Computed values

Crystal & Symmetry & Case & Theory & Remark & Result \\
\hline
layered perovskite VSr$_2$O$_4$ & - & $\mathrm{Cl_{O}}$ (next to 1 V), sublattice concentration 1/20 & r2SCAN & - & electronic density of states near the Fermi level (within about 0.4 eV) 0.207 states/eV per atom; spin polarisation near the Fermi level 95.93 %; net μ$_{spin}$ per cell 6 μB; maximum local spin moment 1.066 μB \\
Sb$_6$SSe$_3$Te$_5$ & Cm & - & r2SCAN+D4 & - & hole effective mass m$_h$* harmonically averaged over directions 0.240 m_e \\
chalcopyrite CuInSe2 & I-42d & Rh substituting for In, 1 in 8 & r2SCAN & - & a 5.806 Å; c-axis lattice parameter 11.40 Å; ⟨d$_{NN}$⟩ (dopant site, 4-fold coordination) 2.427 Å; volumetric strain based on volume per atom -2.286 % \\
TiAg$_2$BaF$_8$ & P2/m & $\mathrm{In_{Ti}}$, sublattice concentration 1/4 & r2SCAN & - & a 4.525 Å; b lattice parameter 7.616 Å; ⟨d$_{NN}$⟩ (dopant site, 6-fold coordination) 2.096 Å; volumetric strain based on volume per atom -0.473 % \\
Zr3IrRhAuZn3 & P3 & Al substituting for Zn, 1 in 9 & HSE06 & - & energy of substitution -0.68 eV \\
PtV$_3$N & C2/m & (100)-oriented surface, 8.8-Å-thick slab & PBEsol & - & surface energy σ 2.76 J/m2 \\
Mg$_3$Te$_2$Se & Immm & - & PBEsol & doubtful & m$_e$* 0.23 m_e \\
Cu$_3$YP$_2$ & P$\bar{3}$m1 & - & PBEsol & without LO-TO splitting & highest-frequency Γ mode without LO–TO splitting 307 cm⁻¹ \\
NbTe$_4$W & - & 2D sheet & r2SCAN+rVV10 & - & calculated energy gap 0.00 eV \\
Na$_2$K$_3$I$_5$ & Immm & - & r2SCAN+D3(BJ)-ATM & - & formation energy -1.79 eV/atom \\
HfPt2Ni & P4/mmm & Ta substituting for Hf, 1 in 8 & SOGGA & - & electronic density of states near the Fermi level (within about 0.4 eV) 0.469 states/eV per atom \\
Ga2Al2PSbAs2 & Pm & - & HSEsol & - & volume 23.1 Å³ per atom \\
PtRu & R$\bar{3}$m & neutral $\mathrm{Pt_{Ru}}$, supercell of 32 atoms & OFR2 & - & electronic density of states near the Fermi level (within about 0.4 eV) 1.306 states/eV per atom \\
GaAuZr$_4$ & P4/mcc & - & PBEsol & - & electronic density of states near the Fermi level (within about 0.4 eV) 1.167 states/eV per atom \\
Y2BiTe & R-3m & (11-20) surface, 8.7 Å film & SG4 & doubtful: it includes the strain energy of another functional's geometry & surface energy σ 0.92 J/m2 \\
Mo$_2$WS$_5$Te & - & neutral $\mathrm{V_{S}}$ (site 2 of 5) in a sheet, 27-atom simulation cell, with respect to the elemental phases & SevenNet-0 (machine-learned potential) & - & energy of formation 2.72 eV \\